Computed values

Q: What does r²SCAN+rVV10 give for the reaction Zr(CF3COO)* + F* + CF3COOH(g) → Zr(CF3COO)2* + HF(g) at a top Zr atom (originally bonded to 6 F) on β-ZrF4(100) slab (1.54 nm² surface cell) (remark: not checked against measurements)?
A: The ΔE_uptake of the ligand is -0.03 eV.

Task: estimate the HSE06-D3(BJ)//r²SCAN+rVV10 with a CCSD(T) cluster correction result for the reaction O-Si(NMe2)3* + H2O → O-Si(NMe2)2(OH)* + HNMe2 (co-reactant's ligand exchange; following O-H* + Si(NMe2)4 → O-Si(NMe2)3* + HNMe2; the grafted Si is bonded to one O of the surface) on OH-terminated α-cristobalite SiO2(101) with 4.9 OH nm⁻² as single silanols (1.63 nm² supercell) (remark: not checked against measurements).
Answer: reactant adsorption energy (negative if bound) -0.67 eV, reaction energy after byproduct desorption, relative to the separated reactants -0.40 eV, net energy change for adsorption plus surface reaction, starting from separated reactants and excluding product desorption -0.81 eV and gaseous product desorption energy 0.41 eV

Task: estimate the DFT (PBEsol) result for diffusion of the pair of substitutional S and a vacancy on Rh sites along the Σ5 (310)[001] symmetric tilt grain boundary in CsCl-type RhAl (remark: not checked against measurements).
Answer: E_seg relative to the same defect in bulk RhAl (negative = bound) -2.38 eV

Q: What does r2SCAN meta-GGA give for the S_Si–Te_Si center in diamond cubic Si (charge +2, C3v symmetry, atom: the defect's S, with 3 Si as neighbours)?
A: The Einstein frequency along the stiffest axis (all other atoms fixed) is 310 1/cm, the middle principal Einstein frequency of the atom with the rest of the lattice held fixed is 307 1/cm, the Einstein-oscillator wavenumber ν̃_E for one atom vibrating along its axis of smallest force constant in an otherwise rigid lattice is 160 1/cm and the highest local vibrational mode (LVM) frequency with only this atom allowed to move (64-site supercell, single-k-point sampling) is 316 1/cm.